Computed values

With rev-vdW-DF2 on r2SCAN+rVV10 geometries, we obtain for the reaction Na-O + NH3 → Na-NH2 + H-O of one molecule with one Na-O bond in amorphous Na2Si2O5 (at one 2.33 Å bond picked as typical, with the attacked Na bonded to 5 O, and the leaving O to 1 Si and 3 Na at angles of 94°, 101° and 113° to the bond) (remark: not checked against measurements; a learned potential made the glass; other bonds change too; the search is unsure in glasses with a metal) an insertion energy of the intact molecule from the gas phase to a site beside the bond in the empty glass of -0.09 eV.

With r2SCAN on r2SCAN+rVV10 geometries, we obtain for the reaction Ge-O + NH3 → Ge-NH2 + H-O of one molecule with one Ge-O bond in GeO2 in non-crystalline form (one bond selected for low E_TS, r = 1.77 Å, CN(attacked Ge) = 4 O, CN(leaving O) = 2 Ge, θ(Ge–O–Ge) = 114°) (remark: not checked against measurements; a learned potential made the glass) an insertion energy of the intact molecule from the gas phase to a site beside the bond in the empty glass of -0.47 eV.